First-principles data

defect stannite Ga2Se4Zn (space group I-42m, No. 121) was studied in r²SCAN, where its energy of formation equals -0.76 eV/atom.

Within r²SCAN+rVV10, CuIn2Te3I (space group Cm) is found to have an energy of formation of -0.40 eV/atom.